First-principles data

With SevenNet-l3i5 (machine-learned potential), we obtain for Mg2GeSiAs4 [I-4] a formation energy per atom of -0.30 eV atom⁻¹.

Calculations on rhombohedral K₂LiSb [R3m] with DFT (PBEsol) (remark: without LO-TO splitting) yield a maximum zone-center phonon frequency (no LO-TO splitting) of 262 1/cm.

With DFT (PBEsol), we obtain for hexagonal Mo₂BSi [P6₃/mmc] a c33 of 299.3 GPa, a c44 of 224.9 GPa, a VRH Poisson's ratio of 0.303, a polycrystalline P-wave velocity of 7.171 km/s, a speed of sound (shear waves, polycrystal) of 3.809 km/s and a Debye temperature (elastic) of 541.3 K.

With HSE12s, we obtain for tetragonal AgCuZnGeTe₄ [I-4] a volume per atom of 29.2 A^3/atom.